DFT results

PBEsol predicts that Sn substituting for Hf in HfTaN2 [No. 164] (1 in 9) has a substitution energy of 4.10 eV.
r2SCAN gives Ge substituting for Sb in Ba2LaSbO6 [No. 12] (1 in 4) a substitution energy of 2.19 eV.
PBEsol gives O substituting for F in CaNiF6 [No. 148] (1 in 24) a substitution energy of 3.01 eV.
LDA gives C substituting for N (next to 3 Ti and 3 V) in ZrTiVN3 [No. 156] (1 in 12) (remark: doubtful: it includes the strain energy of another functional's geometry) a substitution energy of 2.34 eV.
r²SCAN+D4 predicts that Cl substituting for S (next to 2 Ba, 3 K and 1 Th) in K2BaThS4 [P2/m] (1 in 16) has a substitution energy of 0.31 eV.
r²SCAN+D3(BJ)-ATM predicts that I substituting for Cl (4-fold site) in potassium trichloride (KCl3) [No. 2] (1 in 24) (remark: doubtful: it includes the strain energy of another functional's geometry) has a substitution energy of -0.46 eV.
PBEsol predicts that Au substituting for Ag (site 1 of 2) in PtAg3 [No. 139] (1 in 24) has a substitution energy of -0.11 eV.
HSE06 predicts that Mn substituting for Co (next to 2 Co and 10 Cu) in Co2PtCu5 [No. 65] (1 in 8) has a substitution energy of -0.03 eV.